When an O atom (neighbours Ga at 1.83 Å (which has 4 O), Zn at 1.89 Å (4 O), Zn at 2.20 Å (4 O), In at 2.30 Å (6 O); 2.82 Å from the defect) at an O vacancy holding two H (charge +1; as two H on metals; the missing O was bonded to 1 Ga and 2 Zn; nearest metals Zn at 1.7 Å, Zn at 2.6 Å, Ga at 3.5 Å, Zn at 3.5 Å and Zn at 3.5 Å) in non-crystalline InGaZnO4 is calculated with LAK on r²SCAN geometries (remark: a learned potential made the glass; this form is never the stable one in HSE06), the s-projected atomic spin population (PAW sphere) is 0.003 electrons and the on-site p spin magnetisation within the PAW radius is 0.040 electrons.